Simulation summary

the bands' velocities (r2SCAN, with PBEsol's spin-orbit correction) predicts that C49 hafnium digermanide has a r2SCAN plasma frequency of 3.58 eV.
r²SCAN predicts that HoPtAs (space group P6₃/mmc) has a r2SCAN plasma frequency of 3.11 eV, a ρ(300 K) for 8 nm × 8 nm wire from r2SCAN of 51.7 uOhm cm, a r2SCAN electron-phonon resistivity at 77 K in the Ziman approximation of 9.40 uOhm cm, a Drude mean free time of electrons at room temperature from the r2SCAN functional of 11.3 fs, a phonon-limited (1/ρ)(dρ/dT) at room temperature of 0.345 % per K and a resistivity anisotropy ρ_max/ρ_min (r2SCAN) of 1.25.
r²SCAN predicts that ScPt₂In₂ (space group Pmmn) has a r2SCAN plasma frequency of 4.96 eV, a ρ(300 K) for 8 nm × 8 nm wire from r2SCAN of 30.3 uOhm cm, a r2SCAN electron-phonon resistivity at 77 K in the Ziman approximation of 5.44 uOhm cm, a Drude mean free time of electrons at room temperature from the r2SCAN functional of 7.8 fs, a temperature coefficient of the phonon-limited resistivity at room temperature in r2SCAN of 0.344 % per K and a resistivity anisotropy ρ_max/ρ_min (r2SCAN) of 2.63.
the bands' velocities (r2SCAN, with PBEsol's spin-orbit correction) gives HfTi₂N (space group C2/m) (spin-orbit: if heavy) a r2SCAN plasma frequency of 2.51 eV.
the bands' velocities (r2SCAN, with PBEsol's spin-orbit correction) gives Hf₂Ti₃C₄ (space group C2/m) (spin-orbit: if heavy) a r2SCAN plasma frequency of 3.41 eV.
r²SCAN gives YPt8As2 (space group C2/m) a r2SCAN plasma frequency of 3.47 eV, a ρ(300 K) for 8 nm × 8 nm wire from r2SCAN of 46.6 uOhm cm, a r2SCAN electron-phonon resistivity at 77 K in the Ziman approximation of 11.06 uOhm cm, a Drude mean free time of electrons at room temperature from the r2SCAN functional of 7.9 fs, a phonon-limited (1/ρ)(dρ/dT) at room temperature of 0.344 % per K and a resistivity anisotropy ρ_max/ρ_min (r2SCAN) of 2.68.
r²SCAN gives Sc3Hf3N5 (space group C2/m) a r2SCAN plasma frequency of 4.31 eV, a ρ(300 K) for 8 nm × 8 nm wire from r2SCAN of 31.6 uOhm cm, a r2SCAN electron-phonon resistivity at 77 K in the Ziman approximation of 1.84 uOhm cm, a Drude mean free time of electrons at room temperature from the r2SCAN functional of 11.3 fs, a phonon-limited (1/ρ)(dρ/dT) at room temperature of 0.458 % per K and a resistivity anisotropy ρ_max/ρ_min (r2SCAN) of 2.21.
r²SCAN gives Hf₄CN₃ (space group R3̄m) a r2SCAN plasma frequency of 7.42 eV, a ρ(300 K) for 8 nm × 8 nm wire from r2SCAN of 24.9 uOhm cm, a r2SCAN electron-phonon resistivity at 77 K in the Ziman approximation of 2.05 uOhm cm, a Drude mean free time of electrons at room temperature from the r2SCAN functional of 5.5 fs, a phonon-limited (1/ρ)(dρ/dT) at room temperature of 0.419 % per K and a resistivity anisotropy ρ_max/ρ_min (r2SCAN) of 1.31.
r²SCAN predicts that La2Rh4Ga3 (space group Cmce) has a r2SCAN plasma frequency of 2.70 eV, a ρ(300 K) for 8 nm × 8 nm wire from r2SCAN of 75.5 uOhm cm, a r2SCAN electron-phonon resistivity at 77 K in the Ziman approximation of 13.06 uOhm cm, a Drude mean free time of electrons at room temperature from the r2SCAN functional of 10.0 fs, a temperature coefficient of the phonon-limited resistivity at room temperature in r2SCAN of 0.348 % per K and a ratio of the largest to the smallest principal resistivity of 1.59.
r²SCAN predicts that Nd₂Co₃Al₉ (space group Cmcm) has a r2SCAN plasma frequency of 2.63 eV, a ρ(300 K) for 8 nm × 8 nm wire from r2SCAN of 56.7 uOhm cm, a Ziman resistivity ρ_e-ph at T = 77 K of 6.27 uOhm cm, a Drude mean free time of electrons at room temperature from the r2SCAN functional of 13.8 fs, a temperature coefficient of the phonon-limited resistivity at room temperature in r2SCAN of 0.384 % per K and a resistivity anisotropy ρ_max/ρ_min (r2SCAN) of 2.67.
r²SCAN predicts that Zr₂AgCd (space group P4mm) has a r2SCAN plasma frequency of 4.22 eV, a ρ(300 K) for 8 nm × 8 nm wire from r2SCAN of 41.2 uOhm cm, a r2SCAN electron-phonon resistivity at 77 K in the Ziman approximation of 4.37 uOhm cm, a Drude mean free time of electrons at room temperature from the r2SCAN functional of 11.7 fs, a temperature coefficient of the phonon-limited resistivity at room temperature in r2SCAN of 0.351 % per K and a ratio of the largest to the smallest principal resistivity of 1.18.
the bands' velocities (r2SCAN, with PBEsol's spin-orbit correction) predicts that K₂Pd₂Sn (space group Immm) (spin-orbit: if heavy) has a r2SCAN plasma frequency of 4.27 eV.